{"formula": "monoclinic RbMnFeCl5", "sg": "C2/c", "xc": "r2SCAN+U+rVV10 shifted to the HSE06 gap", "lowest photon energy with direct absorption coefficient α_dir ≥ 1 μm⁻¹ [eV]": 3.97, "calculated absorption onset energy minus bandgap [eV]": 0.38, "lowest photon energy with direct absorption coefficient α_dir ≥ 10 μm⁻¹ [eV]": 5.45, "α_direct at λ = 589 nm [per μm]": 0.00, "η_max of an ideal 0.5 μm thick solar cell (direct transitions only) [%]": 0.2}
{"formula": "triclinic YTa3O9", "sg": "P1", "xc": "r2SCAN shifted to the HSE06 gap", "lowest photon energy with direct absorption coefficient α_dir ≥ 1 μm⁻¹ [eV]": 4.77, "calculated absorption onset energy minus bandgap [eV]": 0.24, "lowest photon energy with direct absorption coefficient α_dir ≥ 10 μm⁻¹ [eV]": 5.09, "α_direct at λ = 589 nm [per μm]": 0.00, "η_max of an ideal 0.5 μm thick solar cell (direct transitions only) [%]": 0.0}